Calculated properties

Ti2TaRu6Al3 (P-3m1, #164), V_{Al} (q = 0) (site 1 of 2), 36-site supercell by r²SCAN → near-Fermi-level density of states (DOS, window half-width ≈ 0.4 eV) 0.696 states/eV per atom
LaPdNiSb2 (P4/nmm) by r²SCAN → near-Fermi-level density of states (DOS, window half-width ≈ 0.4 eV) 0.416 states/eV per atom
AgCu4Bi (F-43m, #216) by MS0 (remark: doubtful) → near-Fermi-level density of states (DOS, window half-width ≈ 0.4 eV) 0.235 states/eV per atom
ScZrF6 (Fm-3m) by GGA-PBEsol → near-Fermi-level density of states (DOS, window half-width ≈ 0.4 eV) 0.566 states/eV per atom
ZnIr2Sn2 (P-3m1) by HSE → near-Fermi-level density of states (DOS, window half-width ≈ 0.4 eV) 0.307 states/eV per atom
V6Ge2P (P31m), neutral V vacancy (13-fold site), 27-atom cell by HSE → near-Fermi-level density of states (DOS, window half-width ≈ 0.4 eV) 0.586 states/eV per atom
Hf3Zr3Ti2N8 (Cm), neutral Zr vacancy (site 2 of 3), 48-atom cell by HSE → near-Fermi-level density of states (DOS, window half-width ≈ 0.4 eV) 0.251 states/eV per atom
Hf2Zr2Ni3As8 (P-4m2, #115) by GGA-PBEsol → near-Fermi-level density of states (DOS, window half-width ≈ 0.4 eV) 0.423 states/eV per atom
ScTeS (Cmcm, #63) by optB88-vdW → near-Fermi-level density of states (DOS, window half-width ≈ 0.4 eV) 0.308 states/eV per atom
Cs2TcF6 (P-3m1, #164), K_{Cs}, 25% K doping by AM05 → near-Fermi-level density of states (DOS, window half-width ≈ 0.4 eV) 0.931 states/eV per atom
Si3CGe2 (Cm, #8), V_{Si} (q = 0) (site 3 of 3), 36-site supercell by HSE03 → near-Fermi-level density of states (DOS, window half-width ≈ 0.4 eV) 0.144 states/eV per atom
CrMn2Ni (Fm-3m, #225), vanadium atom occupying a Cr lattice site, 1 out of 8 by GGA-PBEsol (remark: doubtful) → near-Fermi-level density of states (DOS, window half-width ≈ 0.4 eV) 1.054 states/eV per atom, spin polarization near the Fermi level -39.47 %, total spin moment m_s of the cell 33.37 Bohr magnetons, highest spin moment of any atom 2.426 Bohr magnetons
YZr4Ru5 (P4/mmm, #123), Hf_{Y}, 1 out of 4 by r²SCAN+D3(BJ) → near-Fermi-level density of states (DOS, window half-width ≈ 0.4 eV) 0.271 states/eV per atom
Ta2Ir2Au (P4/mbm, #127), Ti_{Ta}, 8.33% Ti doping by HSE → near-Fermi-level density of states (DOS, window half-width ≈ 0.4 eV) 0.411 states/eV per atom
C15 LuRh2 (Fd-3m, #227), Ru_{Rh}, 1 out of 16 by r²SCAN → near-Fermi-level density of states (DOS, window half-width ≈ 0.4 eV) 0.704 states/eV per atom
Hf4CoAg (P4/mmm, #123), Cu_{Ag}, 1 out of 4 by LDA → near-Fermi-level density of states (DOS, window half-width ≈ 0.4 eV) 0.787 states/eV per atom, total spin moment m_s of the cell 0.005 Bohr magnetons, highest spin moment of any atom 0.001 Bohr magnetons
Zr5RuSb3 (P6_3/mcm, #193), V_{Sb} (q = 0), 36-site supercell by optB88-vdW → near-Fermi-level density of states (DOS, window half-width ≈ 0.4 eV) 0.786 states/eV per atom
NbS (P3m1), Ga substituting for Nb, 1 in 18 by HSE12s → near-Fermi-level density of states (DOS, window half-width ≈ 0.4 eV) 0.512 states/eV per atom
La3GeSe2 (C2/m, #12), Sb_{Ge}, 1 out of 5 by r²SCAN+SOC → near-Fermi-level density of states (DOS, window half-width ≈ 0.4 eV) 0.383 states/eV per atom
NbSn2S6, S_{Sn} (q = 0) in a sheet, 27-site supercell by GGA-PBEsol → near-Fermi-level density of states (DOS, window half-width ≈ 0.4 eV) 0.286 states/eV per atom
Fe4Pt (I4/m, #87) by r²SCAN+rVV10 → near-Fermi-level density of states (DOS, window half-width ≈ 0.4 eV) 0.524 states/eV per atom, spin polarization near the Fermi level -51.29 %, highest spin moment of any atom 2.972 Bohr magnetons
SrNiAl2 (Cmcm, #63), Sn_{Al}, 1 out of 16 by r²SCAN+rVV10 → near-Fermi-level density of states (DOS, window half-width ≈ 0.4 eV) 0.476 states/eV per atom
Sc8CN3S3 (R-3m, #166), N_{i} (q = 0), 30-site supercell by GGA-PBEsol → near-Fermi-level density of states (DOS, window half-width ≈ 0.4 eV) 0.299 states/eV per atom
famatinite-type Cu3SbSe4, Ga_{Cu} (site 2 of 2), 1 out of 12 by N12 → near-Fermi-level density of states (DOS, window half-width ≈ 0.4 eV) 0.400 states/eV per atom